Simulation summary

We ran r²SCAN on Cd substituting for Ag (site 2 of 5) in Pd4Ag5Sn3 (P3m1) (1 in 20) and found that its cell length a is 3.119 Å, its c lattice constant is 26.41 Å, its average distance from the impurity site to the 12 nearest atoms is 3.074 Å and its change in average atomic volume is 0.703 %.

When a gallium-on-aluminum substitution (next to 6 Rh and 2 Ru) in RuRh5Al6 (Immm, no. 71) (site fraction 1/12) is calculated with PBEsol, the substitution energy E_sub is 0.74 eV.

We ran HISS on Sr2RuAgO6 (R3, no. 146) and found that its calculated max. energy gap near EF is 1.611 eV, its calculated energy separation between the highest filled and lowest empty states is 1.611 eV and its maximum local spin moment is 1.714 μB.

We ran MACE-MPA-0 (machine-learned potential) on RhCu4Zn5 (110) (P4/mmm, no. 123) (6.3-Å-thick slab) (remark: doubtful: the cells may differ in a second way, such as a distortion that only some of them made, so their differences needn't come from the stated change) and found that its specific surface energy is 1.08 J/m^2.

When a molybdenum-on-manganese substitution (site 1 of 2) in Mn3Rh2Se8 (C2/m, no. 12) (site fraction 1/6) is calculated with HSE06 (remark: not the ground state), the total spin moment per cell is 21 μB and the maximum local spin moment is 4.566 μB.

When GdP5 (001) (P21/m, no. 11) (15.5-Å-thick slab) is calculated with TASK (remark: doubtful: the cells may differ in a second way, such as a distortion that only some of them made, so their differences needn't come from the stated change), the magnetic moment per atom is 1.17 Bohr magnetons per atom.

We ran PET-OMAD-S (machine-learned potential) on Ru3Ir (100) (Imm2, no. 44) (4.1-Å-thick slab) and found that its specific surface energy is 3.47 J/m^2.

We ran HSE06 on the (100) surface of CaY2O2 (I4/mmm) (9.7 Å film) and found that its vacuum work function is 2.50 eV.

We ran PBEsol on Y6RuRh5 (Cmmm) and found that its K0 is 123 GPa.

We ran r²SCAN on a silver-on-magnesium substitution in MgMnAu2 (P4/mmm, no. 123) (site fraction 1/8) and found that its substitution energy E_sub is 0.95 eV.

When a sheet of YFBr2 (Immm) (4 layers) is calculated with HSE06+D3, the calculated lowest direct bandgap is 5.089 eV.

When a neutral vacancy on the sulfur sublattice (next to 2 Mo and 1 Ti) in a sheet of TiMoReS6 (27-atom supercell) is calculated with r²SCAN, the thickness d from the bottommost to the topmost atom is 3.157 Å, the average outward displacement of the defect's nearest neighbors is 0.117 Å and the largest host-atom relaxation distance is 0.336 Å.

We ran PBEsol on the (110) surface of GaGe2Bi (I-42d) (8.5 Å film) and found that its specific surface energy is 0.66 J/m^2.

When a neutral vacancy on the indium sublattice (site 2 of 5) in ordered InP0.5As0.5 (Pmm2, no. 25) (supercell size: 32 atoms, reference: pure elements) is calculated with MACE-MPA-0 (machine-learned potential), the E_f is 3.12 eV.

When NiIn2 (Fm-3m, no. 225) is calculated with SevenNet-l3i5 (machine-learned potential), the average volume per atom is 20.3 Å^3/atom.

When Cr3Mn4 (001) (I4/mmm, no. 139) (9.7-Å-thick slab) is calculated with LDA, the electronic density of states near the Fermi level (within about 0.2 eV) is 1.285 states/eV per atom.

We ran PBEsol0 on K2Cu2Si3C (I4mm) and found that its calculated electronic band gap is 1.59 eV.

We ran LDA on ordered In0.6Ga0.4Sb (100) (I-4m2, no. 119) (6.7-Å-thick slab) and found that its ionisation energy is 4.69 eV.

When Li2RhGa (F-43m, no. 216) is calculated with PBEsol, the electronic density of states near the Fermi level (within about 0.4 eV) is 0.318 states/eV per atom.

We ran PBEsol on a neutral selenium self-interstitial in ordered CaSe0.8Te0.2 (I4/m, no. 87) (supercell size: 30 atoms, reference: pure elements) and found that its E_f is 1.58 eV.

We ran PBEsol on ordered Ta0.25Nb0.75O2 (Immm, no. 71) and found that its K0 is 258 GPa.

We ran PBEsol on Ag2AlBO4 (I-4) and found that its average volume per atom is 10.8 Å^3/atom.

We ran PBEsol on Co7Pd2Ni5 (P3m1) and found that its cell length a is 2.520 Å and its c lattice constant is 28.33 Å.

When Mg2LaSnGe (100) (I4mm, no. 107) (8.8-Å-thick slab) is calculated with HSE06 (remark: doubtful: it includes the strain energy of another functional's geometry), the specific surface energy is 1.05 J/m^2.